DFT results

crystal & symmetry & system & functional & remark & result \\
\hline
near-interface V_P, fully strained (pseudomorphic) In$_{0.5}$Ga$_{0.5}$As on InP(001) & - & 2.3 Å inside the InP layer from interface no. 1, 4-fold In coordination & HSE06 & one site in one model; one charge is only metastable; this method missed its lab check; includes rebonding & total mass-weighted displacement, +1/-1 18.2 amu^½ Å \\
Zn(N(CH$_{3}$)$_{2}$)(C$_{2}$H$_{5}$)* -> Zn(C$_{2}$H$_{5}$)* + N(CH$_{3}$)$_{2}$* on W (110) & - & - & harmonic transition-state theory on rev-vdW-DF2 & this method missed its lab check on barriers; no saddle, as the path falls straight to the products & log10 of the forward rate constant in s⁻¹ at 200 °C 12.5; log10 of the forward rate constant in s⁻¹ at 300 °C 12.5; log10 of the forward rate constant in s⁻¹ at 400 °C 12.6; log₁₀(k_−1/s⁻¹), reverse step, per site with θ = 1 for each reacting adsorbate, T = 300 °C 7.5 \\
unsupported (001) nanosheet comprising 6 cationic layers of m-ZrO$_{2}$ (P21/c) & - & unterminated 2×1 slab cell, 54 Å², 1 Ti replacing Zr, dopants in the middle of the slab & LDA on r2SCAN+rVV10 geometries & not checked against measurements & E$_{sol}$ (from rutile TiO$_{2}$, releasing m-ZrO$_{2}$) 0.338 eV per Ti; magnitude of the doping-induced change in the vacuum-level step 0.04 eV \\
zinc-blende ZnSe & F-43m & N on Se's site next to interstitial H, charge 0 & r2SCAN & such values missed their lab check, which had only other elements & initial-state chemical shift of the Zn 2p binding energy with respect to the defect-free host, averaged over 3 atoms located 2.2 Å from the center of the defect -0.41 eV; initial-state ΔBE(Zn 2p) vs. defect-free crystal (single atom at r = 3.0 Å from defect center) 0.68 eV; mean Se 3d BE shift vs. defect-free bulk in the initial-state approximation (4 atoms 3.9 Å from the defect centre, lower-valued of 2 groups at this distance) -0.07 eV; average initial-state Se 3d core-level shift (CLS, binding-energy scale) from pristine bulk for 3 atoms in the shell 3.9 Å from the defect center, higher in value of the shell's 2 environments 0.23 eV; initial-state chemical shift of the Se 3d binding energy with respect to the defect-free host, averaged over 3 atoms located 4.1 Å from the center of the defect -0.12 eV \\
a free-standing (101) film of 8 cation layers cut from polar orthorhombic (Pca21) Hf0.5Zr0.5O2 & - & polar axis c, Hf and Zr in alternate planes, with 3 HF taken up on each face per 37 Å² cell & r2SCAN+rVV10 & not checked against measurements & relative energy of the parent bulk polymorph, referenced to bulk monoclinic P21/c 38.7 meV per cation \\
surface Ni(CH$_{2}$CHCH$_{2}$)$_{2}$ splitting into Ni(CH$_{2}$CHCH$_{2}$) and CH$_{2}$CHCH$_{2}$, all adsorbed, on Ni/Si-terminated NiSi(111) precovered with 5.2 Cl per nm² & - & in-plane cell area 1.16 nm² & rev-vdW-DF2 & this method missed its lab check on clean surfaces' barriers; the layer rearranges into a higher form than its reference, and a lower one may exist; the search may have missed a lower arrangement of the layer; it binds differently on the clean surface & change in apparent activation energy relative to the clean surface, both measured from the gas phase 1.08 eV \\
gas-phase dissociative ionization e⁻ + SnH3(SMe) → SnH3 + SMe⁺ (rearranged) + 2 e⁻ & - & - & B2GP-PLYP-D3(BJ)//ωB97X-D3(BJ) & not checked against measurements & 0 K thermochemical threshold energy 10.82 eV \\
monoclinic β-Ga$_{2}$O$_{3}$ (C2/m) with 4.17% of the Ga atoms replaced by Pb (1.6×10²¹ cm⁻³) & - & uncharged dopants in a regular array, each next to 6 oxygen atoms, r2SCAN lattice as before doping, mirror-only site symmetry, SOC ignored & LAK on r2SCAN geometries & not checked against measurements; another form is close in energy, and other methods may prefer it & computed mean energy of the majority-spin in-gap impurity band above the valence band maximum 2.28 eV; computed onset of the in-gap majority-spin impurity band (VBM set to zero) 1.95 eV; computed top of the majority-spin in-gap impurity band relative to the VBM 2.37 eV; occupation of the spin-up (majority) impurity band in the bandgap 100 %; Pb-projected weight of the in-gap impurity band (majority spin) 38 %; fraction of the majority-spin in-gap impurity band localized on the nearest neighbors of Pb 50 % \\